Computed values

Within r2SCAN+rVV10, K₃La₃S₈Ti (R3̄m) is found to have a size of the La NMR quadrupolar coupling C_Q of 51.7 MHz, a highest ν_NQR(La) of 11.0 MHz, a principal EFG component V_zz at the Ti site of 0.11 ×10²¹ V/m², a η_Q(Ti) of 0.00, a size of the Ti NMR quadrupolar coupling C_Q of 0.656 MHz and a highest ν_NQR(Ti) of 0.140 MHz.

Within r2SCAN+rVV10, ordered Cs₁.₅K₀.₅ZnBr₄ (P3̄m1) is found to have a size of the Zn NMR quadrupolar coupling C_Q of 9.73 MHz and a highest ν_NQR(Zn) of 2.92 MHz.

Within r2SCAN meta-GGA, GeNaS₇Sm₃ (P6₃) is found to have a size of the Ge NMR quadrupolar coupling C_Q of 11.3 MHz and a highest ν_NQR(Ge) of 1.89 MHz.

MoNiRh₂ (Pmmn) was studied in r2SCAN meta-GGA, where its size of the Ni NMR quadrupolar coupling C_Q equals 10.7 MHz, its highest ν_NQR(Ni) equals 5.91 MHz, its principal EFG component V_zz at the Rh site equals -3.08 ×10²¹ V/m² and its η_Q(Rh) equals 0.03.